crystal & symmetry & method & result \\
\hline
Y2PtCuAl4 & Amm2, #38 & r²SCAN & Y 4d partial density of states at the Fermi level per eV per Y atom 0.43; Pt 5d partial density of states at the Fermi level per eV per Pt atom 0.095; Cu 3d partial density of states at the Fermi level per eV per Cu atom 0.056; Al 3p partial density of states at the Fermi level per eV per Al atom 0.16 \\
ScTa3Ru4 & Pmmm, #47 & r²SCAN & Sc 3d partial density of states at the Fermi level per eV per Sc atom 0.21; Ta 5d partial density of states at the Fermi level per eV per Ta atom 0.82; Ru 4d partial density of states at the Fermi level per eV per Ru atom 0.78 \\
YAu4In & P4/mmm, #123 & r²SCAN & Y 4d partial density of states at the Fermi level per eV per Y atom 0.57; Au 5d partial density of states at the Fermi level per eV per Au atom 0.060; In 5s partial density of states at the Fermi level per eV per In atom 0.21; In 5p partial density of states at the Fermi level per eV per In atom 0.29 \\
NbVSnC & P-3m1, #164 & r²SCAN & Nb 4d partial density of states at the Fermi level per eV per Nb atom 0.67; V 3d partial density of states at the Fermi level per eV per V atom 1.01; Sn 5s partial density of states at the Fermi level per eV per Sn atom 0.041; Sn 5p partial density of states at the Fermi level per eV per Sn atom 0.20; C 2p partial density of states at the Fermi level per eV per C atom 0.098 \\
Heusler LiNi2Ge & Fm-3m & r²SCAN & Ni 3d partial density of states at the Fermi level per eV per Ni atom 0.82; Ge 4s partial density of states at the Fermi level per eV per Ge atom 0.049; Ge 4p partial density of states at the Fermi level per eV per Ge atom 0.45 \\
La3AgAl3Sn2 & P-62m, #189 & r²SCAN & La 5d partial density of states at the Fermi level per eV per La atom 0.64; La 4f partial density of states at the Fermi level per eV per La atom 0.075; Ag 4d partial density of states at the Fermi level per eV per Ag atom 0.11; Al 3p partial density of states at the Fermi level per eV per Al atom 0.25; Sn 5s partial density of states at the Fermi level per eV per Sn atom 0.017; Sn 5p partial density of states at the Fermi level per eV per Sn atom 0.29 \\
Bi5Sb2O12 & C2/m, #12 & r²SCAN & Bi 6s partial density of states at the Fermi level per eV per Bi atom 0.003; Bi 6p partial density of states at the Fermi level per eV per Bi atom 0.10; Sb 5s partial density of states at the Fermi level per eV per Sb atom 0.16; Sb 5p partial density of states at the Fermi level per eV per Sb atom 0.009; O 2p partial density of states at the Fermi level per eV per O atom 0.039 \\
TiMnRu2 & P4/mmm & r²SCAN & Ti 3d partial density of states at the Fermi level per eV per Ti atom 0.33; Mn 3d partial density of states at the Fermi level per eV per Mn atom 0.29; Ru 4d partial density of states at the Fermi level per eV per Ru atom 0.44 \\